DFT results

ZnB₂Se₄ (I4̄, tetragonal) by r²SCANh => net magnetic moment μ 0.0 μB/atom
RaPb₄WO₈ (I4̄, tetragonal) by DFT-r2SCAN => net magnetic moment μ 0.0 μB/atom
AgAsS₂ (Pc, monoclinic) by DFT-PBE => net magnetic moment μ 0.0 μB/atom
(C₄H₈O₂)(I₂) (C2/m, monoclinic) by r²SCAN+D4 => net magnetic moment μ 0.0 μB/atom
RbNaMnI4 (I-4) by r²SCAN+U (remark: the magnetic order is undecided) => net magnetic moment μ 0.0 μB/atom
In2Te2Se (Imm2) by r²SCAN+rVV10 => net magnetic moment μ 0.0 μB/atom
BaAg₂Te₂ (P3̄m1, trigonal) by r²SCAN+rVV10 => net magnetic moment μ 0.0 μB/atom
RbK₃Mn₃F₁₁ (Amm2, orthorhombic) by r²SCAN+U (remark: the magnetic order is undecided) => net magnetic moment μ 0.0 μB/atom
Na3Cu4O8 (P-1) by DFT-r2SCAN => net magnetic moment μ 0.1 μB/atom
Mg₁₃Ni₂Pb₂ (I4/mmm, tetragonal) by DFT-r2SCAN => net magnetic moment μ 0.0 μB/atom
NaAgS (P4222) by DFT-r2SCAN => net magnetic moment μ 0.0 μB/atom
tetragonal YC2 (I4/mmm) by DFT-r2SCAN => net magnetic moment μ 0.0 μB/atom
Bi2O2(TeO3) (Cm) by r²SCANh => net magnetic moment μ 0.0 μB/atom
CsTl₄F₅ (P4/n, tetragonal) by DFT-PBE => net magnetic moment μ 0.0 μB/atom
Mn₂MoF₇ (P1̄, triclinic) by r²SCAN+U => net magnetic moment μ 0.0 μB/atom
ilmenite AgSbO₃ (R3̄, rhombohedral) by optB86b-vdW => net magnetic moment μ 0.0 μB/atom
NbO2 (P21/c) by DFT-PBE => net magnetic moment μ 0.0 μB/atom
EuCoC₂ (Amm2, orthorhombic) by DFT-r2SCAN => net magnetic moment μ 1.5 μB/atom
Sb₂O₃ (Iba2, orthorhombic) by DFT-r2SCAN => net magnetic moment μ 0.0 μB/atom
AgCl (P6₃/mmc, hexagonal) by DFT-PBE => net magnetic moment μ 0.0 μB/atom
Ni₇In₂Si₈O₂₆ (P1, triclinic) by r²SCAN+U (remark: the magnetic order is undecided) => net magnetic moment μ 0.1 μB/atom
Ac₄C₂Br₅ (Immm, orthorhombic) by r²SCAN+rVV10 => net magnetic moment μ 0.0 μB/atom
EuSiF₆ (R3̄, rhombohedral) by DFT-PBE => net magnetic moment μ 0.9 μB/atom
Y₂MgVO₆ (P2₁/c, monoclinic) by r²SCAN+U => net magnetic moment μ 0.1 μB/atom